Calculated properties

Crystal	Space group	Case	Theory	Remark	Result	experiment
c-BN	-	P_i center	DD-RSH-CAM	a lower state may be missing; the guest may have taken a host atom's site; this method missed its lab check	(3+/+) level relative to the valence band maximum 2.24 eV; (3+/+) level's depth below the conduction band minimum 4.30 eV; (+/0) level relative to the valence band maximum 5.13 eV; (+/0) level's depth below the conduction band minimum 1.41 eV; (0/−) level relative to the valence band maximum 6.01 eV; (0/−) level's depth below the conduction band minimum 0.53 eV	-
3C-GaP	-	Zn_i center	HSE	a lower state may be missing; the guest may have taken a host atom's site; this method missed its lab check	(2+/0) level relative to the valence band maximum 1.27 eV; (2+/0) level's depth below the conduction band minimum 0.99 eV	-
amorphous indium gallium zinc oxide (In:Ga:Zn = 2:3:1 in atomic ratio) with interstitial oxygen	-	at a site where it rests at charge 0 as a peroxide ion, with O bonded to Ga at 1.95 Å, In at 2.11 Å, and O bonded to Ga at 2.09 Å, In at 2.17 Å, In at 2.27 Å	HSE06 (relaxed in HSE06)	a learned potential made the glass; not checked against measurements, and a related check on crystals missed; one site in one model	(0/2−) level relative to the valence band maximum 1.59 eV	-
Zr substituting for Mo in free-standing monolayer 2H-MoSe2	-	-	r²SCAN+rVV10	such values missed their lab check	(+/0) level relative to the valence band maximum -0.15 eV; (+/0) level's depth below the conduction band minimum 1.72 eV; ε(+1/0) − E_vac -5.73 eV; (0/−) level relative to the valence band maximum 0.60 eV; (0/−) level's depth below the conduction band minimum 0.97 eV; ε(0/-1) − E_vac -4.98 eV	-
N on O's site in amorphous Ga-Zn oxide (Ga:Zn = 1:5)	-	at an O site originally bonded to Zn at 1.90 Å, Zn at 1.95 Å, Zn at 1.99 Å, Zn at 2.06 Å	r²SCAN	a learned potential made the glass; not checked against measurements, and a related check on crystals missed; one site in one model	(+/−) level relative to the valence band maximum 0.32 eV	-
YAG (Y3Al5O12)	-	Cl_i center	DD-RSH-CAM	a lower state may be missing; the host's gap may be too wide; the guest may have taken a host atom's site; this method missed its lab check	(3+/2+) level relative to the valence band maximum 1.90 eV; (3+/2+) level's depth below the conduction band minimum 6.19 eV; (2+/+) level relative to the valence band maximum 2.98 eV; (2+/+) level's depth below the conduction band minimum 5.11 eV; (+/−) level relative to the valence band maximum 4.07 eV; (+/−) level's depth below the conduction band minimum 4.02 eV	-
single Al interstitial in amorphous SiOₓ, x = 1.5	-	ensemble mean over amorphous models, lowest-energy site in each	PBEsol on r²SCAN geometries	not checked against measurements; the glass is a bond-switching model; inside a band	(3+/+) level relative to the valence band maximum -0.44 eV	-
tungstenite (WS2)	P6_3/mmc	Zn_W center	DD-RSH-CAM	a lower state may be missing	(0/−) level relative to the valence band maximum 0.27 eV; (0/−) level's depth below the conduction band minimum 1.35 eV; (−/2−) level relative to the valence band maximum 1.08 eV; (−/2−) level's depth below the conduction band minimum 0.54 eV	-
4H-SiC	P63mc	manganese incorporated on the carbon sublattice, on the 2a site with 4 Si neighbours at a mean 1.89 Å	HSE	less sure for a partly filled d or f shell; the host's gap may be too narrow; this method missed its lab check	(2+/+) level relative to the valence band maximum 1.48 eV; (2+/+) level's depth below the conduction band minimum 1.65 eV; (+/0) level relative to the valence band maximum 2.07 eV; (+/0) level's depth below the conduction band minimum 1.07 eV; (0/−) level relative to the valence band maximum 2.73 eV; (0/−) level's depth below the conduction band minimum 0.41 eV	-
wurtzite ZnO	-	Li_Zn–V_Zn center, charge-state-specific ground-state geometry	HSE	the pair may not be bound; its two charges lie on unlike sites or axes; not checked against measurements	(2−/3−) level relative to the valence band maximum 2.03 eV	-
La atom dissolved interstitially in amorphous LaAlO3	-	ensemble mean over amorphous models, lowest-energy site in each	HSE06 on r²SCAN geometries	not checked against measurements; a learned potential made the glass; charge or spin leaves the guest in some cells	(3+/2+) level relative to the valence band maximum 3.95 eV	-
hexagonal La2O3	-	Ru_La center	HSE	less sure for a partly filled d or f shell; r2SCAN misplaces the host's 4f levels; an unsure finite-size correction; the carriers may be the host's own; a charge may not be stable; the host's gap may be too narrow	(5+/3+) level relative to the valence band maximum 0.76 eV; (5+/3+) level's depth below the conduction band minimum 4.51 eV	-
monoclinic HfO2	P21/c	interstitial Mo, net spin 2 μB at charge +2 and 1 μB at charge +1, in a metastable form at charge +1	HSE	-	(2+/+) level relative to the valence band maximum 3.56 eV; (2+/+) level's depth below the conduction band minimum 2.16 eV	-
amorphous indium zinc oxide (In:Zn = 1:3 in atomic ratio) with interstitial oxygen	-	at a site where it rests at charge 0 as a peroxide ion, with O bonded to Zn at 1.98 Å, In at 2.18 Å, and O bonded to Zn at 1.94 Å, Zn at 2.08 Å, In at 2.27 Å	HSE	a learned potential made the glass; not checked against measurements, and a related check on crystals missed; one site in one model; includes a lasting rearrangement of the glass	(0/2−) level relative to the valence band maximum 1.40 eV	-
rhombohedral GeTe	-	Bi_Ge center	HSE06 + a hydrogenic model with r²SCAN's band mass	spin-orbit coupling matters here, and is left out; this method missed its lab check	(+/0) level relative to the valence band maximum 0.73 eV; (+/0) level's depth below the conduction band minimum 0.00 eV	-
InGaZnO4	P2/m	V_In center, ordered cations, ground-state configuration in each charge state	HSEsol	not checked against measurements	(2−/3−) level relative to the valence band maximum 1.38 eV; shift per unit pressure of the (-2/-3) defect level measured from the valence band edge, ET − EV 0 meV/GPa; pressure coefficient of the (-2/-3) transition level relative to the conduction band, as depth below the CBM 23 meV/GPa	-
As substituting for Se in free-standing monolayer 2H-WSe2	-	-	HSE	depends on the cell's size; such values missed their lab check	(+/0) level relative to the valence band maximum -0.21 eV; (+/0) level's depth below the conduction band minimum 2.29 eV; ε(+1/0) − E_vac -5.69 eV; (0/−) level relative to the valence band maximum 0.52 eV; (0/−) level's depth below the conduction band minimum 1.56 eV; ε(0/-1) − E_vac -4.96 eV	-
substrate-free 1L black phosphorus (phosphorene) with one adsorbed In atom	-	-	dielectric-dependent range-separated hybrid r²SCAN	depends on the cell's size; such values missed their lab check	(+/0) level relative to the valence band maximum 1.30 eV; (+/0) level's depth below the conduction band minimum 0.85 eV; ε(+1/0) − E_vac -4.46 eV; (0/−) level relative to the valence band maximum 2.33 eV; (0/−) level's depth below the conduction band minimum -0.17 eV; ε(0/-1) − E_vac -3.43 eV	-
polar orthorhombic ZrO2	-	Ir_Zr center	HSE	spin-orbit coupling matters here, and is left out; less sure for a partly filled d or f shell; the host's gap may be too narrow	(−/3−) level relative to the valence band maximum 3.92 eV; (−/3−) level's depth below the conduction band minimum 1.61 eV	-
beta-Si3N4	-	Rh_Si center, μ_tot(q = -2) = 1 μB, μ_tot(q = -3) = 0 μB, q = -2 in a metastable atomic configuration	r²SCAN	one charge is never the lowest (negative U); the spin is unsure; this method missed its lab check	(2−/3−) level relative to the valence band maximum 3.82 eV; (2−/3−) level's depth below the conduction band minimum 1.16 eV	-
α-Al2O3	-	Co_i center, charge-state-specific ground-state geometry	HSE	not checked against measurements	(2+/+) level relative to the valence band maximum 3.57 eV; shift per unit pressure of the (+2/+1) defect level measured from the valence band edge, ET − EV -13 meV/GPa; pressure coefficient of the (+2/+1) transition level relative to the conduction band, as depth below the CBM 64 meV/GPa	-
alpha-GeSe	-	Ru_i center	DD-RSH-CAM	a lower state may be missing; less sure for a partly filled d or f shell; a charge may not be stable; this method missed its lab check	(2+/+) level relative to the valence band maximum 0.60 eV; (2+/+) level's depth below the conduction band minimum 0.69 eV; (+/0) level relative to the valence band maximum 0.62 eV; (+/0) level's depth below the conduction band minimum 0.68 eV; (0/−) level relative to the valence band maximum 0.80 eV; (0/−) level's depth below the conduction band minimum 0.49 eV	-
YAl3N4	Cm	Ta on Y's site, an ordered alloy	HSE	spin-orbit coupling matters here, and is left out; less sure for a partly filled d or f shell; the host's gap may be too narrow	(2+/+) level relative to the valence band maximum 2.90 eV; (2+/+) level's depth below the conduction band minimum 0.84 eV; (+/0) level relative to the valence band maximum 3.15 eV; (+/0) level's depth below the conduction band minimum 0.59 eV	-
bixbyite Y2O3	-	W_i center	r²SCAN with HSE06 band edges	a lower state may be missing; spin-orbit coupling matters here, and is left out; less sure for a partly filled d or f shell; an unsure finite-size correction; the host's gap may be too narrow	(6+/5+) level relative to the valence band maximum 1.50 eV; (6+/5+) level's depth below the conduction band minimum 4.15 eV	-
an adatom of In on free-standing monolayer 1T-SnS2	-	-	r²SCAN+rVV10	such values missed their lab check	(2+/+) level relative to the valence band maximum -0.64 eV; (2+/+) level's depth below the conduction band minimum 2.59 eV; ε(+2/+1) − E_vac -7.75 eV	-
FeSi-type RuSi	-	C_i center	HSE	an unsure finite-size correction; a lower state may be missing; spin-orbit coupling matters here, and is left out; a charge may not be stable; this method missed its lab check	(2+/0) level relative to the valence band maximum 0.22 eV; (2+/0) level's depth below the conduction band minimum 0.53 eV	-
alpha-Ge	-	Sb_Ge center	r²SCAN with HSE06 band edges + a hydrogenic model with r²SCAN's band mass	an unsure finite-size correction; spin-orbit coupling matters here, and is left out; too shallow, from the light mass at Γ; this method missed its lab check	(+/0) level relative to the valence band maximum 0.76 eV; (+/0) level's depth below the conduction band minimum 0.00 eV	Ge (Fd-3m): defect level below the conduction band = 9.6 meV (for Sb, donor ground state)
ordered In0.125Al0.875N	Cm	B_In center, ordered phase of the alloy	HSE	a charge may not be stable; the host's gap may be too narrow	(2+/0) level relative to the valence band maximum 0.03 eV; (2+/0) level's depth below the conduction band minimum 4.52 eV	-
NO on S's site in free-standing monolayer 2H-MoS2	-	-	rev-vdW-DF2	the same atoms are lower as another defect; such values missed their lab check	(+/0) level relative to the valence band maximum -0.20 eV; (+/0) level's depth below the conduction band minimum 1.93 eV; ε(+1/0) − E_vac -6.36 eV; (0/−) level relative to the valence band maximum 0.97 eV; (0/−) level's depth below the conduction band minimum 0.75 eV; ε(0/-1) − E_vac -5.19 eV	-
CuAu-ordered GaAlAs2	P-4m2	Hf on Ga's site, an ordered alloy	r²SCAN with HSE06 band edges	spin-orbit coupling matters here, and is left out; less sure for a partly filled d or f shell; this method missed its lab check	(+/0) level relative to the valence band maximum 1.45 eV; (+/0) level's depth below the conduction band minimum 0.40 eV	-
PbZrO3	Pbam	Be on Pb's site, on the 4g site with 4 O neighbours at a mean 2.50 Å	HSE	a charge may not be stable; a lower state may be missing; the host's gap is unsure	(0/2−) level relative to the valence band maximum 3.74 eV; (0/2−) level's depth below the conduction band minimum 0.14 eV	-
ordered Hf0.5Zr0.5O2	P2_1	Zn_Hf center, ordered phase of the alloy	G₀W₀@r²SCAN + r²SCAN relaxation energies	the host's gap may be too narrow; the carriers probably lie mostly on the host's atoms; a doubtful quasiparticle; not converged with the cell's size; not checked against measurements	(0/2−) level relative to the valence band maximum 1.25 eV	-